Calculations on the reaction [C6H4N3]* + Hf(NMe2)4 → NMe2* + [C6H4N3]Hf(NMe2)3* (Hf(NMe2)4 = tetrakis(dimethylamido)hafnium) at a full inhibitor layer of benzotriazole (bound by benzotriazole + OH* → C6H4N3* + H2O; 4.2 per nm²) on amorphous HfO2 with 6.7 OH per nm² (1.19 nm² cell, gas at 10 Pa) with transition-state theory on HSE06-D3(BJ)//r2SCAN+rVV10 (remark: not checked against measurements; from a constrained structure, not a true saddle; one patch of a glass that a learned potential made; with estimated vibrations) yield a log10 of the rate constant of the reaction from the adsorbed state in s⁻¹ (250 °C) of -18.1.

Calculations on the reaction RuO4 → RuO3* + O* on c(2×2)-Cl phase on Cu(100), half a monolayer in the fourfold hollow sites (1.01 nm² supercell, gas pressure 10 Pa) with transition-state theory on r2SCAN+rVV10 (remark: this method missed its lab check on sticking probabilities; a higher saddle may lie on the way; other bonds change too; the saddle may be that of another motion; with estimated vibrations) yield a log10 of the prefactor of the reaction from the adsorbed state in s⁻¹ (250 °C) of 10.3 and a log10 of the rate constant of the reaction from the adsorbed state in s⁻¹ (250 °C) of 7.7.

With transition-state theory on rev-vdW-DF2//r2SCAN+rVV10, we obtain for the reaction Ru(acac)(CO)2* + H2 → RuH(CO)2* + Hacac on amorphous SiO2 with 4.1 OH per nm², carrying the product of O-H* + Ru(acac)2(CO)2 → O-Ru(acac)(CO)2* + Hacac (1.45 nm² supercell, gas pressure 10 Pa) (remark: not checked against measurements; one patch of a glass that a learned potential made; the precursor's own reaction is doubtful; the slab has a lower form) a Arrhenius activation energy of the reaction from the adsorbed state (250 °C) of 0.75 eV, a log10 of the rate constant of the reaction from the adsorbed state in s⁻¹ (250 °C) of 5.0, a log10 of the reverse rate constant in s⁻¹ (250 °C) of 4.3, a Arrhenius activation energy of desorption of the gaseous product (250 °C) of 1.38 eV, a log10 of the rate constant of desorption of the gaseous product in s⁻¹ (250 °C) of 5.1 and a log10 of the reaction probability per collision (250 °C) of -5.2.

Calculations on tricarbonyl(cycloheptatriene)molybdenum adsorbed on a full inhibitor layer of ethanol (bound by EtOH → C2H5O* + ½ H2; 6.7 per nm²), less one molecule per cell, on TiN (100), bare (slab cell with a surface area of 1.78 nm²) with transition-state theory on r2SCAN+rVV10 (remark: not checked against measurements; with estimated vibrations) yield a Arrhenius activation energy of molecular desorption (250 °C) of 0.56 eV, a log10 of the prefactor of molecular desorption in s⁻¹ (250 °C) of 17.9, a log10 of the rate constant of molecular desorption in s⁻¹ (150 °C) of 11.3 and a log10 of the rate constant of molecular desorption in s⁻¹ (250 °C) of 12.6.

Calculations on the reaction [C7H7N]H* + Ru(EtCp)2 → [C7H7N]Ru(EtCp)* + EtCpH (Ru(EtCp)2 = bis(ethylcyclopentadienyl)ruthenium) at a full inhibitor layer of p-toluidine (bound by toluidine → C7H8N* + ½ H2; 1.9 per nm²) on bare Ru(0001) (1.57 nm² cell, gas at 10 Pa) with transition-state theory on r2SCAN+rVV10 (remark: not checked against measurements; with estimated vibrations) yield a log10 of the net rate per site in s⁻¹, ignoring competing reactions (150 °C) of -25.3, a log10 of the net rate per site in s⁻¹, ignoring competing reactions (250 °C) of -20.8 and a log10 of the net rate per site in s⁻¹, ignoring competing reactions (350 °C) of -17.7.

Calculations on tetrakis(dimethylamido)hafnium adsorbed on a full inhibitor layer of benzoic acid (bound by PhCOOH → C7H5O2* + ½ H2; 2.0 per nm²) on clean W(110) (slab cell with a surface area of 1.48 nm²) with r2SCAN+rVV10 yield a shortest distance from the molecule's H to an inhibitor's H of 2.21 Å, a height of the precursor's Hf above the undisturbed layer's top heavy atom of 3.8 Å and a net Bader charge of the adsorbed molecule of 0.04 e.

Calculations on H2 adsorbed on amorphous MoO3 with 4.1 OH per nm² (a model of molybdenum's native oxide), carrying the product of Mo(cht)(CO)3 → Mo(cht)(CO)2* + CO (1.46 nm² cell, gas at 10 Pa) with transition-state theory on optB88-vdW//r2SCAN+rVV10 (remark: not checked against measurements; one patch of a glass that a learned potential made; the precursor's own reaction is doubtful; the reference surface relaxed to a lower form) yield a log10 of the equilibrium fractional coverage by the intact molecule, ignoring reactions (250 °C) of -5.5.

With transition-state theory on rev-vdW-DF2//r2SCAN+rVV10, we obtain for the reaction Mo(PhEt)(PhEt·H)* + H2 → MoH(PhEt)* + PhEt·H2 on a-TiO2/O-Mo(PhEt)(PhEt·H)* with 4.1 OH nm⁻², formed via O-H* + Mo(PhEt)2 → O-Mo(PhEt)(PhEt·H)* (1.46 nm² supercell, gas pressure 10 Pa) (remark: not checked against measurements; a lower path may exist; one patch of a glass that a learned potential made; other bonds change too; the precursor's own reaction is doubtful) a Arrhenius activation energy of the reaction from the adsorbed state (250 °C) of 0.82 eV, a log10 of the rate constant of the reaction from the adsorbed state in s⁻¹ (250 °C) of 2.9 and a log10 of the reaction probability per collision (250 °C) of -10.1.

Calculations on the reaction O-H* + WOCl4 → O-WOCl3* + HCl at a full inhibitor layer of aniline (bound by aniline + OH* → C6H6N* + H2O; 4.5 per nm²), less one molecule per cell, on amorphous Al2O3 with 7.2×10¹⁴ OH/cm² (1.11 nm² supercell, gas pressure 10 Pa) with transition-state theory on HSE06-D3(BJ)//r2SCAN+rVV10 (remark: not checked against measurements; from a constrained structure, not a true saddle; its electronic state is in doubt; one patch of a glass that a learned potential made; the slab has a lower form; the true top may be higher; with estimated vibrations) yield a log10 of the rate constant of the reaction from the adsorbed state in s⁻¹ (400 °C) of -1.9.